{"compound": "clean monoclinic HfO₂(1̄11) surface", "system": "one impact of a neutral 25 eV Ne atom, incident along the normal, aimed at a point 0.1 Å from the highest Hf atom, on a line that passes 1.69 Å from O at the top and 0.10 Å from Hf 0.9 Å below the top, slab at 0 K", "method": "r²SCAN molecular dynamics", "remark": "not checked against measurements; one trajectory, not a mean", "kinetic energy of the reflected Ne [eV]": 16.27, "share of its energy that the reflected Ne keeps [%]": 65.1, "exit angle of the reflected Ne (from the normal) [degrees]": 12, "scattering angle of the reflected Ne (from its incident direction) [degrees]": 168}